At the r²SCAN ΔSCF level, a Ga atom (neighbours O at 1.79, 1.88 and 1.99 Å; H at 1.56 Å; nearest metal Ga at 3.02 Å; 1.56 Å from the defect) at interstitial H (charge -1; as H on metal; nearest metals Ga at 1.6 Å, Ga at 3.3 Å, Zn at 3.5 Å, Zn at 3.5 Å and Ga at 3.6 Å) in a-InGaZnO₄ at a low density of 4.75 g/cm³ (remark: not checked against measurements; a learned potential made the glass; usually not the lowest form at this charge; includes a lasting rearrangement of the glass; without the cell's charged background, about 0.2 eV higher per unit of positive charge) shows an E_B(Ga 2p) − ⟨E_B(Ga 2p, defect-free film)⟩ of -0.73 eV.